Simulation summary

formula & system & functional & remark & Gibbs energy of the transition state relative to the separated reactants (Ge-O forms, H-O forms, Ge-H breaks, O-O breaks and H transfer, 25 °C) [kJ/mol] \\
\hline
the aqueous oxidation of the Ge-H bond of Ge(GeH3)(SiH3)2-H (a cluster model of SiGe) by H2O2 & 3 further explicit waters, etchant at 1 mol/L, one-step oxidation & ωB97M-V/SMD//B3LYP-D4 & this method missed its lab check; probably too high, as this functional overestimates saddles with a long O-O bond & 159.6 \\